| formula | space group | method | result | lab value |
|---|---|---|---|---|
| GaNb3C | Cmcm | the RPA on formation and cohesion (on r²SCAN's orbitals) | cohesive energy by the RPA 6.73 eV per atom; formation energy by the RPA -0.59 eV per atom | - |
| PtTi6Sb | Pm-3 | the RPA on formation and cohesion (on r²SCAN's orbitals) | cohesive energy by the RPA 5.00 eV per atom | - |
| SiH | P-3m1 | the RPA on formation and cohesion (on r²SCAN's orbitals) | cohesive energy by the RPA 3.34 eV per atom; formation energy by the RPA 0.06 eV per atom | - |
| S (elemental sulfur) | R-3 | the RPA on formation and cohesion (on r²SCAN's orbitals) | cohesive energy by the RPA 2.69 eV per atom; formation energy by the RPA 0.04 eV per atom | S (Fddd): cohesive energy 2.86 eV per atom (0 K); S (monoclinic, P21/c): formation enthalpy 0.3 kJ/mol (298 K, relative to rhombic S) |
| SbSiTe3 | R-3 | the RPA on formation and cohesion (on r²SCAN's orbitals) | cohesive energy by the RPA 2.90 eV per atom; formation energy by the RPA -0.129 eV per atom | - |
| LiZnP | F-43m | the RPA on formation and cohesion (on r²SCAN's orbitals) | cohesive energy by the RPA 2.62 eV per atom; formation energy by the RPA -0.659 eV per atom | - |
| Sc2IrGe2 | C2/m | the RPA on formation and cohesion (on r²SCAN's orbitals) | cohesive energy by the RPA 5.46 eV per atom; formation energy by the RPA -0.893 eV per atom | - |
| BiTl3 | P63/mmc | the RPA on formation and cohesion (on r²SCAN's orbitals) | cohesive energy by the RPA 2.33 eV per atom; formation energy by the RPA -0.03 eV per atom | - |
| ordered Sr0.5Ca0.5P | P-62m | the RPA on formation and cohesion (on r²SCAN's orbitals) | cohesive energy by the RPA 3.66 eV per atom; formation energy by the RPA -1.21 eV per atom | - |
| BeNaAsO4 | I-4 | the RPA on formation and cohesion (on r²SCAN's orbitals) | cohesive energy by the RPA 4.60 eV per atom; formation energy by the RPA -2.19 eV per atom | - |
| MgCu2SiS4 | Pmn21 | the RPA on formation and cohesion (on r²SCAN's orbitals) | cohesive energy by the RPA 3.80 eV per atom; formation energy by the RPA -0.889 eV per atom | - |
| ordered MgTe0.8Se0.2 | I4/mmm | the RPA on formation and cohesion (on r²SCAN's orbitals) | cohesive energy by the RPA 2.94 eV per atom; formation energy by the RPA -1.13 eV per atom | - |
| Al2PO7H3 | C2/m | the RPA on formation and cohesion (on r²SCAN's orbitals) | cohesive energy by the RPA 4.98 eV per atom; formation energy by the RPA -2.37 eV per atom | - |
| Sb2Te2S | R-3m | the RPA on formation and cohesion (on r²SCAN's orbitals) | cohesive energy by the RPA 2.70 eV per atom; formation energy by the RPA -0.17 eV per atom | - |
| AlGaCu2Te4 | I-4 | the RPA on formation and cohesion (on r²SCAN's orbitals) | cohesive energy by the RPA 3.12 eV per atom; formation energy by the RPA -0.46 eV per atom | - |
| TeS2 (tellurium disulfide) | R-3m | the RPA on formation and cohesion (on r²SCAN's orbitals) | cohesive energy by the RPA 2.41 eV per atom; formation energy by the RPA 0.15 eV per atom | - |
| Mg6SeS5 | C2/m | the RPA on formation and cohesion (on r²SCAN's orbitals) | cohesive energy by the RPA 3.73 eV per atom; formation energy by the RPA -1.71 eV per atom | - |
| MgSnF6 (magnesium hexafluorostannate) | R-3 | the RPA on formation and cohesion (on r²SCAN's orbitals) | cohesive energy by the RPA 4.24 eV per atom | - |
| MnP-type iron(III) phosphide | Pnma | the RPA on formation and cohesion (on r²SCAN's orbitals) | cohesive energy by the RPA 4.24 eV per atom; formation energy by the RPA -0.46 eV per atom | formation enthalpy -30 kcal/mol (298 K) |
| Sn2Ir | Fm-3m | the RPA on formation and cohesion (on r²SCAN's orbitals) | cohesive energy by the RPA 4.96 eV per atom | - |
| Ni5Nb | F-43m | the RPA on formation and cohesion (on r²SCAN's orbitals) | cohesive energy by the RPA 4.87 eV per atom; formation energy by the RPA -0.167 eV per atom | - |
| 2H-stannic sulfide | P-3m1 | the RPA on formation and cohesion (on r²SCAN's orbitals) | cohesive energy by the RPA 3.46 eV per atom | cohesive energy 3.49 eV per atom (heats of formation) |
| Fe2TiGa | Fm-3m | the RPA on formation and cohesion (on r²SCAN's orbitals) | cohesive energy by the RPA 4.23 eV per atom | - |
| SrNaPS4 | P21/m | the RPA on formation and cohesion (on r²SCAN's orbitals) | cohesive energy by the RPA 3.69 eV per atom; formation energy by the RPA -1.29 eV per atom | - |